Computed values

amorphous HfO2 with 6.7×10¹⁴ OH/cm², tetrakis(ethylmethylamido)hafnium adsorbed, 1.19 nm² supercell, gas pressure 10 Pa by transition-state theory on optB88-vdW//r2SCAN+rVV10 (remark: not checked against measurements; crowded by its periodic images; includes a rearrangement of the surface; one patch of a glass that a learned potential made) -> log10 θ_mol,eq (fractional, non-reactive) at 250 °C 0.0